Simulation summary

CdCN2 in R-3m; DD-RSH-CAM with spin-orbit coupling; calculated bandgap 4.6 eV
MnPdAs in P-62m; r²SCAN; calculated bandgap 0.0 eV
Rb2OTe in Cmc21; r²SCAN; calculated bandgap 2.6 eV
Ga4GeS4 in Pa-3; HSE06; calculated bandgap 3.0 eV
ThTe (thorium monotelluride) in P63/mmc; r²SCAN+rVV10; calculated bandgap 0.0 eV
NaBaIrH6 in F-43m; HSE06; calculated bandgap 4.5 eV
Li4TiGeO6 in Cm; HSE06; calculated bandgap 6.0 eV
CaZn4O5 in I-4; HSE06; calculated bandgap 3.0 eV
K5Ba5Cu12Te20 in P4mm; r²SCAN; calculated bandgap 0.0 eV
K4BaV2S8 in Ibam; HSE06; calculated bandgap 2.5 eV
NaLi2AlAs2 in I-42d, start: r²SCAN; GW (G0W0@r²SCAN); calculated bandgap 2.6 eV
NaLuF4 (sodium lutetium tetrafluoride) in I41/amd; HSE06; calculated bandgap 9.1 eV
Rb4PdBr2 in I-42d; HSE06; calculated bandgap 1.6 eV
Si7AsH7 in P1; HSE06; calculated bandgap 2.7 eV
CdIBr in P3m1; HSE06; calculated bandgap 3.1 eV
LiPdSn2 in Fm-3m; r²SCAN; calculated bandgap 0.0 eV